| Compound | Case | Theory | Remark | Defect formation energy, q = -2 [eV] |
|---|---|---|---|---|
| interstitial O in a-InGaZnO4 cooled at a rate of 3 K ps⁻¹ | at a site where it rests at charge 0 as a peroxide ion, with O bonded to Zn at 1.97 Å, Ga at 2.11 Å, In at 2.29 Å, and O bonded to Zn at 2.08 Å, Zn at 2.14 Å, Fermi level at the conduction band minimum, against ½O2 | HSE06 (relaxed in HSE06) | a learned potential made the glass; not checked against measurements, and a related check on crystals missed; one site in one model | -1.01 |